Simulation summary

At the SOGGA level, hafnium incorporated on the scandium sublattice (HfSc) in Sc₂TiRh₅B₂ (P4/mbm, No. 127) (1 out of 8) (remark: doubtful: it includes the strain energy of another functional's geometry) shows a substitutional energy of 0.13 eV.
At the DFT (r2SCAN) level, Be substituting for Mg in MgGeP2 (I-42d) (1 in 10) shows a substitutional energy of 0.85 eV.